DFT results

| Compound | Space group | Case | Functional | Remark | Result |
|---|---|---|---|---|---|
| a-ZrO2-coated a-Al2O3 | - | Zr atom (bonded to 6 O at 1.97 to 2.14 Å; 1.1 Å into the amorphous ZrO2 from the interface) in a stack | HSE06 ΔSCF | atoms' shifts narrowly missed their lab check; one small model of the interface | ΔEB(Zr 3d) referenced to the average line position inside the a-ZrO2 layer -0.11 eV |
| baddeleyite (zirconia) | - | Bi atom occupying a Zr lattice site, charge -1, atom: Zr with 7 O at 2.00 to 2.27 Å, 4.0 Å from the defect | HSE06 ΔSCF on r2SCAN geometries | such values missed their lab check, which had only other elements | ΔEB(Zr 3d) relative to the perfect crystal -0.30 eV |
| ordered Hf0.5Zr0.5O2 | #7 | pair made of a C atom occupying an O lattice site and a C atom occupying an O lattice site, polar orthorhombic phase, Hf and Zr in alternate (001) planes, charge 0, on the O site with 2 Hf at 2.12 to 2.24 Å and 2 Zr at 2.15 to 2.26 Å and the O site with 2 Hf at 2.13 to 2.25 Å and 2 Zr at 2.13 to 2.26 Å, atom: Zr with 5 O at 2.05 to 2.28 Å and 2 C at 2.18 to 2.19 Å, 2.2 Å from the defect | r2SCAN ΔSCF | such values missed their lab check, which had only other elements | ΔEB(Zr 3d) relative to the perfect crystal -1.72 eV; initial-state Zr 3d binding-energy shift with respect to the pristine crystal -1.32 eV; final-state contribution to the Zr 3d core-level shift relative to the perfect crystal -0.40 eV |
| a-Hf0.5Zr0.5O2-coated a-SiO2 | - | Zr atom (bonded to 6 O at 1.99 to 2.58 Å; 5.7 Å into the amorphous Hf0.5Zr0.5O2 from the interface) in a stack | HSE06 ΔSCF | atoms' shifts narrowly missed their lab check; one small model of the interface | ΔEB(Zr 3d) referenced to the average line position inside the a-Hf0.5Zr0.5O2 layer -0.04 eV |